RbNa$_{2}$AuO$_{2}$ (Pnnm, no. 58), $\mathrm{Pb_{Na}}$ center, 1 in every 16 substituted / GAM / total spin magnetic moment of the cell 0.999 Bohr magnetons / maximum site-projected spin moment 0.202 Bohr magnetons
WMoSSe3 (P-6m2) / HSE06 / computed widest band gap in the vicinity of the Fermi level 1.111 eV / computed HOMO-LUMO energy gap ΔE$_{HL}$ 1.111 eV
Ba$_{2}$Au$_{3}$ (R$\bar{3}$m, no. 166), neutral $\mathrm{V_{Ba}}$ center, supercell of 35 atoms / TM / density of states within about 0.4 eV of the Fermi energy 0.507 states/eV per atom
TiSi$_{3}$O$_{8}$ (P3m1, no. 156) / rigid-ion Morse (force field) (remark: doubtful: the cell and its end members may not have kept one structure) / mixing enthalpy with respect to P63/mmc SiO$_{2}$ and P63/mmc TiO$_{2}$ 25.96 meV/atom
La2Ag4ZnGa3 (P-4m2), neutral Zn-on-Ag antisite (site 2 of 3), 30-atom cell, from the pure elements / LDA (remark: doubtful: it includes the strain energy of another functional's geometry) / E$_{form}$ -0.1 eV
Cu$_{4}$Zn$_{3}$ (R$\bar{3}$, no. 148), $\mathrm{Al_{Zn}}$ center, Al doping level: 8.33% / LDA / density of states within about 0.4 eV of the Fermi energy 0.253 states/eV per atom
RhIn2 (P-62m), (10-10) surface, 19.2 Å film / r2SCAN / work function φ 4.3 eV
Ru$_{5}$Rh$_{7}$ (P2/m, no. 10), $\mathrm{Ni_{Rh}}$ center (next to 5 Rh and 7 Ru), 1 in every 14 substituted / r2SCAN / density of states within about 0.4 eV of the Fermi energy 1.043 states/eV per atom
Fe$_{5}$Rh$_{3}$ (Im$\bar{3}$m, no. 229) / r2SCAN / elastic stiffness constant C$_{44}$ 126.6 GPa / maximum site-projected spin moment 3.304 Bohr magnetons / orbital magnetic moment of the most magnetic element 0.064 Bohr magnetons / Poisson's ratio ν$_{H}$ in the Hill approximation 0.286 / longitudinal acoustic velocity (polycrystalline average) 6.152 km s⁻¹ / transverse sound velocity v$_{t}$ of the polycrystalline aggregate 3.370 km s⁻¹
Al$_{3}$As$_{2}$Sb (Pm, no. 6), neutral $\mathrm{V_{As}}$ center (site 1 of 4), supercell of 48 atoms / PBEsol (remark: doubtful) / total spin magnetic moment of the cell 0.500 Bohr magnetons / maximum site-projected spin moment 0.051 Bohr magnetons
Ca$_{3}$CuIn$_{3}$Si$_{2}$(10$\bar{1}$0) slab (P$\bar{6}$2m, no. 189), slab thickness = 12.5 Å / HSE03 (remark: doubtful: it includes the strain energy of another functional's geometry) / surface energy 0.8 J m-2
BaRh2GaAs (I4mm), (100) surface, 6.3 Å film / r2SCAN+SOC (remark: doubtful: it includes the strain energy of another functional's geometry) / surface energy 1.2 J m-2
Ca$_{2}$Zn$_{3}$Ga$_{4}$Sn (C222, no. 21), $\mathrm{Ni_{Zn}}$ center (8-fold site), 1 in every 9 substituted / r2SCAN+SOC / density of states within about 0.4 eV of the Fermi energy 0.264 states/eV per atom
Ba$_{2}$RuO$_{2}$Se$_{2}$ (C2/m, no. 12) / MACE-MPA-0 (machine-learned potential) / modulus of rigidity (Hill average) 21.78 GPa / Young's modulus E in the Hill approximation 56.51 GPa / Poisson's ratio ν$_{H}$ in the Hill approximation 0.297
Gd2S3-type Y$_{2}$O$_{3}$(001) slab, slab thickness = 12.8 Å / PBEsol / surface energy 1.9 J m-2 [observed: Y2O3 (cubic, Ia-3): mean surface energy 1.66 J/m² (surface enthalpy)]
ordered WS$_{1.5}$Te$_{0.5}$ (C2/m, no. 12), atomically thin sheet, 2L / HISS / m$_{e}$* 0.39 m_0
Cs$_{3}$KTa$_{3}$BiO$_{12}$ (R$\bar{3}$m, no. 166) / MACE-MPA-0 (machine-learned potential) / Debye temperature (elastic) 441.9 K
Ba2CuZn (P63/mmc), (10-11) surface, 11.2 Å film / r2SCAN / density of states within about 0.2 eV of the Fermi energy 0.934 states/eV per atom
ordered Zn$_{0.75}$Cd$_{0.25}$S (Pm, no. 6) / Stillinger-Weber (force field) / volume 21 Å^3/atom
Cu3AgCd2Ge2Te8 (C2) / PET-MAD-S 1.6+D3(BJ) (machine-learned potential) / volume 29 Å^3/atom
rhombohedral RbLi2YCl6 (#148), (11-20) facet, thickness t = 13.0 Å / HISS / computed lowest direct bandgap 6.756 eV
Mg$_{3}$Cd$_{2}$HgS$_{6}$ (Cm, no. 8), neutral $\mathrm{V_{Mg}}$ center (site 2 of 3), vs. pure elements, 36 atoms/cell / SevenNet-0 (machine-learned potential) / E$_{form}$ 4.9 eV
Cu6BiSbTe8 (Amm2) / MACE-MPA-0 (machine-learned potential) / formation energy per atom -0.1 eV atom⁻¹
Sr3Al2Si2 (Immm), (010) surface, 9.5 Å film / r2SCAN / mean nearest-neighbour distance 2.807 angstrom / slab thickness between the outermost nuclei 7.681 angstrom / shortest interatomic contact 2.473 angstrom
Sr2Zn5Sn3 (P4mm), neutral Sn vacancy (site 2 of 3), 30-atom cell / HSE06 / density of states within about 0.4 eV of the Fermi energy 0.277 states/eV per atom
ZnCr$_{2}$SnO$_{6}$ (R3, no. 146), $\mathrm{N_{O}}$ center (site 2 of 2), 1 in every 24 substituted / HSE06 (remark: doubtful: it includes the strain energy of another functional's geometry) / ΔE$_{sub}$ 4.6 eV
Na$_{3}$Ca$_{3}$InP$_{4}$ (P6$_{3}$mc, no. 186), neutral $\mathrm{V_{P}}$ center (4-fold site), vs. pure elements, 44 atoms/cell / MACE-MPA-0 (machine-learned potential) / E$_{form}$ 2.3 eV
BaCuBSe$_{3}$ (C2/m, no. 12) / r2SCAN / lowest optical phonon frequency at Γ (imaginary shown as negative) 12.86 cm-1
V$_{2}$CoNi$_{2}$Si$_{4}$ (I4mm, no. 107) / MACE-MPA-0 (machine-learned potential) / modulus of rigidity (Hill average) 39.56 GPa / Young's modulus E in the Hill approximation 108.7 GPa / elastic stiffness constant C$_{11}$ 193.3 GPa / elastic stiffness constant C$_{12}$ 110.7 GPa / elastic stiffness constant C$_{13}$ 120.8 GPa / elastic stiffness constant C$_{33}$ 202.4 GPa
FeRh$_{4}$AuGa$_{2}$ (P4/mmm, no. 123) / HSE06 (remark: doubtful: it relaxed to a cell whose proportions differ from the given one's by over 8%) / magnetic moment per atom 0.7 Bohr magnetons per atom
Ti5MoC4Si2 (P3m1) / HSE06 / density of states within about 0.4 eV of the Fermi energy 0.232 states/eV per atom
Hf$_{5}$Te$_{4}$ (I4/m, no. 87), $\mathrm{Sc_{Hf}}$ center (13-fold site), 1 in every 15 substituted / r2SCAN / ΔE$_{sub}$ -0.7 eV